Simulation summary

Crystal, Space group, System, Method, Remark, Result, observed
orthorhombic Al4Co2RhRu, #25, +1.5% uniaxial strain along [001], MACE-MPA-0 (machine-learned potential), -, total energy per atom referenced to zero strain 2.546 meV per atom; applied uniaxial stress (σ > 0 for tension) 4.296 GPa, -
orthorhombic ordered Hf0.5Zr0.5O2, #59, -0.75% biaxial strain in the (001) plane, DFT (r2SCAN), -, a 3.555 Å; lattice parameter b 3.555 Å; cell length c 10.44 Å; theoretical density 8.405 g/cc; average nearest-neighbor distance 2.056 Å; smallest first-neighbour distance of oxygen 2.049 Å, -
orthorhombic Au3La2Sb, #25, +0.5% biaxial strain in the (001) plane, DFT (PBE), -, mean atomic volume 26.1 Å³ per atom, -
monoclinic AlSc2N3, #12, -, mBJ, -, hole effective mass (harmonic mean over directions) 0.393 mₑ, -
monoclinic NbHf5C6, #12, -, DFT (r2SCAN), -, mean atomic volume 12.2 Å³ per atom, -
orthorhombic TaZrGe2, #47, -, DFT (LDA), doubtful: it includes the strain energy of another functional's geometry, enthalpy of formation -0.36 eV/atom, -
cubic InPtK, #216, -, DFT (PBE), -, a 6.986 Å; theoretical density 6.798 g/cc; average nearest-neighbor distance 3.025 Å, -
tetragonal Sn2Co3Mn3, #115, -, DFT (PBEsol), -, mean atomic volume 13.3 Å³ per atom, -
TaPI, P-6m2, -, DFT (PBE), doubtful: it includes the strain energy of another functional's geometry, enthalpy of formation -0.22 eV/atom, -
hexagonal GaN (gallium(III) nitride), #194, -, GW (G₀W₀@PBE), -, calculated minimum vertical band gap 2.671 eV, "GaN (wurtzite, P63mc): band gap 3.42 eV"
tetragonal PbMgO2, #99, -, rev-vdW-DF2, -, theoretical density 6.191 g/cc; average nearest-neighbor distance 2.144 Å; a 3.985 Å; cell length c 13.35 Å; average distance from the Pb site to its 4 nearest neighbors 2.330 Å, -
orthorhombic TaNbAsBi, #44, at 7.5 GPa, LDA (VWN), -, density of electronic states g(E) within roughly 0.2 eV on either side of the Fermi level 0.262 states/eV per atom; mean magnitude of the group velocity on the Fermi surface 4.082 10⁵ m/s, -